formula  case  functional  remark  work function [eV]
OsReO6  sheet  r2SCAN meta-GGA  doubtful  6.02
WReSeS$_{3}$  sheet, uniaxially strained by -2% along a shortest lattice vector  TASK  doubtful  4.14
ordered NbS$_{1.5}$Te$_{0.5}$  sheet, uniaxially strained by -1.6% along a shortest lattice vector  DFT-LDA  doubtful  5.93
HfZrTaS$_{6}$  sheet, under an in-plane biaxial strain of +1.2%  DFT (PBEsol)  doubtful  5.29
NbS2  sheet, -1% uniaxial strain in its plane, at right angles to a shortest lattice vector  WC  -  5.27
tantalum disulfide (TaS$_{2}$)  sheet  r2SCAN meta-GGA  -  6.06
MoReSe$_{4}$  sheet, uniaxially strained by +0.5% along a shortest lattice vector  DFT (PBEsol)  -  4.33
ordered GeS$_{1.5}$Te$_{0.5}$  sheet, under an in-plane biaxial strain of -0.8%  WC  doubtful  5.29